DFT results

When BSb (space group P6_3mc) is calculated with PET-OMat-S (machine-learned potential), the volume is 18.4 Å³/atom. When cubic perovskite BaZrO3 (-1.5% biaxial strain in the (001) plane) is calculated with DFT (PBE), the mean electron mass is 0.49 m_e. We ran DFT (PBEsol) on ordered GeS0.2Se0.4Te0.4 (space group Cm) (-1.5% biaxial strain in the (001) plane) and found that its energy relative to the unstrained cell is 2.907 meV/atom and its mean in-plane stress, positive in tension is -1.260 GPa. We ran DFT (PBE) on Sr2HfPbO6 (space group I4/m) (on the lattice of Sr2HfSnO6) and found that its mean electron mass is 0.41 m_e.